Calculated properties

## TaNbIr6 (P-6m2)
SevenNet-0 (machine-learned potential) results
V/N: 15.2 Å³ per atom

## HfZrS3 (C2/m), +2.4% uniaxial strain along [100]
r2SCAN results
maximum first-shell Zr–neighbour separation r_max: 2.625 angstrom
mean lateral strain ε_lat: -0.591 %

## Hf2Ni2Au (P4/mbm)
SevenNet-l3i5 (machine-learned potential) results
lowest optical-branch frequency at the BZ center (negative for an imaginary mode): 41.86 1/cm

## CuSiAsS (R3m)
LAK results
V/N: 19.9 Å³ per atom

## ordered Y2Se0.5Te2.5 (C2/m), +2.4% biaxial strain in the (010) plane, other dimensions held
MACE-MPA-0 (machine-learned potential) results
E(ε) − E(0): 8.227 meV atom⁻¹
⟨σ_∥⟩ (tension positive): 1.502 GPa

## PdNiPtSi2 (Pmc2_1), +2.4% biaxial strain in the (100) plane
rMS-RPBEl results
calculated electronic band gap: 0.00 eV

## Zr2SnSSe5 (Cm), +1.6% biaxial strain in the (001) plane
rev-vdW-DF2 results
E(ε) − E(0): 4.249 meV atom⁻¹
⟨σ_∥⟩ (tension positive): 1.691 GPa

## ordered GeSe0.5Te0.5, 2D form
PBEsol results
remark: doubtful
EA: 3.55 eV

## TiGe2SiO8 (Cmmm)
LAK results
directionally averaged hole effective mass (harmonic mean): 1.542 m0

## C6H11NO5 (P1), +0.5% uniaxial strain along [010]
HSE06+D3(BJ) results
calculated electronic band gap: 6.63 eV

## TiMoReS6 (P3m1), on the lattice of TiMoReSe6
rVV10 results
calculated electronic band gap: 0.00 eV

## ZrPo (P6_3/mmc), +1.5% uniaxial strain along [1-100]
PBEsol results
remark: without LO-TO splitting
highest-frequency Γ mode without LO–TO splitting: 175 1/cm